We ran HSE06@PBE on cubic Tl3SbS4 in I-43m and found that its computed energy band gap is 2.20 eV.